Formula	Symmetry	Case	Method	Remark	⁵⁹Co NQCC [MHz]
monoclinic ZrO2	P21/c	Co atom occupying a Zr lattice site (Co_Zr), charge -2, spin 3/2, about C1 symmetry, nucleus: Co with 6 O at 2.06 to 2.32 Å, part of the defect and with the most spin	DD-PBE0 on HSE06 geometries	not checked against measurements	63.7